Calculated properties

| Compound | Symmetry | System | Functional | Theoretical width of the largest electronic gap close to E_F [eV] | Theoretical E_gap (HOMO-LUMO) [eV] |
|---|---|---|---|---|---|
| InGa7PSb7 | Cm, #8 | silicon at the gallium position (site 6 of 7), 1 in 14 | HSE06 | 0.451 | 0.000 |
| Mg2CdZn3S6 | Cm, #8 | neutral sulfur-site vacancy (next to 3 Mg and 1 Zn), 48-atom cell | r2SCAN | 2.417 | 2.417 |